* Ru2AlB2 in I4/mmm: r2SCAN volume 11 Å^3/atom
* cubic VMoZn₄ intermetallic in F4̄3m, no. 216: r2SCAN reflectivity (450 nm) 57 %, reflectivity (550 nm) 60 %, reflectivity (633 nm) 54 %, reflectivity (650 nm) 53 %